Computed values

one Mo atom on free-standing pristine monolayer 1H-MoS2, at 4% biaxial tension; HSE06+rVV10 on r2SCAN+rVV10 geometries (remark: not checked against measurements; may not be converged; assumes that the spin changes freely); energy barrier for passing through the monolayer from its lowest-energy site 1.49 eV